Calculated properties

Task: estimate the r²SCAN+rVV10//rev-vdW-DF2 result for CH3NH2* → CH2NH2* + H* on Hf/N-terminated HfN(100) (remark: the same calculation in rev-vdW-DF2 missed its lab check; the program warned about an electronic state).
Answer: transition-state energy relative to the adsorbed reactant 1.38 eV and Ea,app (from the gas-phase reactant) 0.04 eV